* NiAs-type scandium monotelluride (10-10), thickness t = 7.0 Å: DFT-PBEsol density of states within about 0.2 eV of the Fermi level 0.682 states/eV per atom
* CoAl3 (11-20) (R-3m, No. 166), thickness t = 7.0 Å: DFT-r2SCAN net moment 0.32 μB/atom
* Zr3CN2 (010) (Immm, No. 71), thickness t = 6.9 Å: DFT-PBEsol surface energy 1.66 J/m2
* GaAlS3 (C2/m, No. 12), neutral gallium antisite on the aluminum site, 30-atom host supercell, chemical potentials taken from the elemental phases: DFT-PBE defect formation energy 1.28 eV